formula, symmetry, case, method, remark, result, expt.
cubic PbZrO3, -, -, r2SCAN+rVV10, doubtful, harmonic average of the effective mass of holes over crystal directions 1.566 mₑ, -
KSnAs, P63mc, -2% biaxial strain in the (10-10) plane, DFT-LDA, -, harmonic average of the effective mass of holes over crystal directions 0.259 mₑ; ΔE vs. the undeformed cell 4.735 meV/atom; avg. in-plane stress (+ = tension) -1.326 GPa, -
CuAl, Pm-3m, -, PET-OMat-S (machine-learned potential), -, formation energy -0.16 eV atom⁻¹, "CuAl (η2, C2/m): formation enthalpy = -39.9 kJ/mol"
Hf2TiN, Cmmm, -, MS1, -, average DOS within approximately ±0.2 eV of the Fermi level 0.577 states/eV per atom; average Fermi velocity 3.381 10⁵ m/s, -
Zr5Ru4Co, P4/mmm, -, r²SCAN, -, average DOS within approximately ±0.2 eV of the Fermi level 0.416 states/eV per atom, -
YSb2O4Cl, P4/mmm, -, r²SCAN, -, bulk modulus B0 85 GPa, -
YRu2Cu3, P6/mmm, -, rev-vdW-DF2, -, calculated band gap Eg 0.00 eV, -
V2PtPdGa2, P-6m2, -, SevenNet-l3i5 (machine-learned potential), not the ground state, cell volume per atom 14.6 Å^3/atom, -
CaWO4, I41/a, "ε_[001] = -3%, uniaxial", GW (G0W0@PBE), -, calculated lowest direct bandgap 6.011 eV, -
ZnHgS2, P21/m, on the lattice of CdHgS2, HSEsol, -, calculated lowest direct bandgap 1.755 eV; harmonic average of the effective mass of holes over crystal directions 0.410 mₑ, -
CuO, R3m, -, r²SCAN, -, average DOS within approximately ±0.2 eV of the Fermi level 1.151 states/eV per atom, -
TlInF6, R-3, on the lattice of BiInF6, GGA-PBEsol, -, elastic stiffness coefficient c33 47.57 GPa; elastic stiffness coefficient c44 28.05 GPa; aggregate shear-wave velocity VS 1.838 km s⁻¹; Debye temperature (elastic) 227.4 K, -